Within DFT-PBEsol, half-Heusler ScNiSb in F-43m (-0.5% biaxial strain in the (111) plane) (remark: doubtful: the gap is so narrow that the bands may be inverted) is found to have a me* of 0.80 m₀.

Within GLLB-SC, alpha-BeSO4 (-1.2% biaxial strain in the (001) plane) is found to have a me* of 0.65 m₀.

Al2PAs in P-4m2 (+1% biaxial strain in the (001) plane) was studied in WC, where its me* equals 0.29 m₀.

Within DFT-PBE, BN in F-43m (-3% biaxial strain in the (110) plane) is found to have a me* of 0.38 m₀.

Within DFT-PBEsol, BaCu2Se2 in I4/mmm (-1.5% biaxial strain in the (001) plane) (remark: doubtful: the gap is so narrow that the bands may be inverted) is found to have a me* of 0.12 m₀.

KAg3Cl4 in Pm-3m was studied in PBE+D4, where its me* equals 0.29 m₀.

Within DFT-PBEsol, ScAgSe2 in P-3m1 (+1.5% biaxial strain in the (0001) plane) is found to have a me* of 0.49 m₀.

Within DFT-r2SCAN, antifluorite Li2Se is found to have a me* of 0.37 m₀.

PbFCl-type CaFCl was studied in AM05, where its me* equals 0.64 m₀.

HfSiC2 in P3m1 was studied in DFT-PBEsol, where its me* equals 0.34 m₀.

half-Heusler TiNiGe in F-43m was studied in DFT-PBE, where its me* equals 0.93 m₀.

Within DFT-PBEsol, Al2PSb in P-4m2 (at 4 GPa) is found to have a me* of 0.25 m₀.